Simulation summary

the Ag-Zn compound Ag2Zn in I4/mmm, tetragonal (+2.4% biaxial strain in the (100) plane) was studied in optB88-vdW, where its density of electronic states g(E) within roughly 0.2 eV on either side of the Fermi level equals 0.286 states/eV per atom, its mean Fermi velocity ⟨vF⟩ equals 11.74 10⁵ m/s and its average in-plane stress (tensile positive) equals 1.004 GPa.

Within optB88-vdW, As1 Au1 Te1 in Cm, monoclinic is found to have a density of electronic states g(E) within roughly 0.2 eV on either side of the Fermi level of 0.349 states/eV per atom.

Within HSE06 hybrid DFT, Ge2 Si2 V1 W1 in P4mm, tetragonal is found to have a density of electronic states g(E) within roughly 0.2 eV on either side of the Fermi level of 0.249 states/eV per atom.

Within HSE06 hybrid DFT, the Nb-V-Rh compound Nb2VRh in P4/mmm, tetragonal (+4.5% biaxial strain in the (001) plane, other dimensions held) is found to have a density of electronic states g(E) within roughly 0.2 eV on either side of the Fermi level of 0.639 states/eV per atom, a mean Fermi velocity ⟨vF⟩ of 3.700 10⁵ m/s, a strain energy of 90.63 meV per atom and an average in-plane stress (tensile positive) of 18.71 GPa.

Ga2 S1 Sb2 Se1 Te4 in P2/m, monoclinic was studied in rVV10 (remark: doubtful), where its density of electronic states g(E) within roughly 0.2 eV on either side of the Fermi level equals 0.450 states/eV per atom.

Ti3NbSi2 in Cmmm was studied in SCAN, where its density of electronic states g(E) within roughly 0.2 eV on either side of the Fermi level equals 0.736 states/eV per atom.

Within DFT-LDA, the zirconium aluminum silicide Zr2AlSi2 in C2/c, monoclinic is found to have a density of electronic states g(E) within roughly 0.2 eV on either side of the Fermi level of 0.467 states/eV per atom.

the Nb-Al compound Nb2Al3 in P4/m, tetragonal (on the lattice of Zr2Al3) was studied in HSE06 hybrid DFT, where its density of electronic states g(E) within roughly 0.2 eV on either side of the Fermi level equals 0.438 states/eV per atom.